Ga2O3 with an amorphous structure, Ga atom (bonded to 4 O; 3.79 Å from the defect) at an O vacancy (charge +2; the missing O was bonded to 3 Ga; nearest metals Ga at 2.2 Å, Ga at 2.3 Å, Ga at 2.7 Å, Ga at 3.3 Å and Ga at 3.8 Å) by HSE06 on r2SCAN geometries (remark: such values missed their lab check; a learned potential made the glass) => quadrupole coupling C_Q of ⁷¹Ga 31.4 MHz
amorphous InGaZnO4 of low density (4.75 g/cm³), Ga atom (bonded to 4 O; 3.70 Å from the defect) at interstitial H (charge -1; as H on metal; nearest metals Ga at 1.7 Å, Zn at 1.8 Å, Ga at 3.1 Å, In at 3.4 Å and In at 3.5 Å) by LAK on r2SCAN geometries (remark: such values missed their lab check; a learned potential made the glass; usually not the lowest form at this charge) => quadrupole coupling C_Q of ⁷¹Ga -16.3 MHz
amorphous indium gallium oxide with an atomic In:Ga ratio of 1:1, Ga atom (bonded to 4 O; 2.85 Å from the defect) at an O vacancy (charge +2; the missing O was bonded to 1 In and 2 Ga; nearest metals Ga at 1.8 Å, In at 2.3 Å, Ga at 2.7 Å, Ga at 2.8 Å and In at 3.2 Å) by LAK on r2SCAN geometries (remark: such values missed their lab check; a learned potential made the glass; includes a lasting rearrangement of the glass) => quadrupole coupling C_Q of ⁷¹Ga -16.1 MHz
non-crystalline In–Ga–Zn oxide with [In]:[Ga]:[Zn] = 2:2:1, Ga atom (bonded to 6 O at 1.90 to 2.13 Å), defect-free quenched configuration #8 by r2SCAN with semicore states (remark: such values missed their lab check; a learned potential made the glass) => quadrupole coupling C_Q of ⁷¹Ga -16.7 MHz
non-crystalline In–Ga–Zn oxide with [In]:[Ga]:[Zn] = 1:3:6, Ga atom (bonded to 4 O at 1.78 to 1.91 Å), defect-free quenched configuration #2 by r2SCAN with semicore states (remark: such values missed their lab check; a learned potential made the glass) => quadrupole coupling C_Q of ⁷¹Ga 19.1 MHz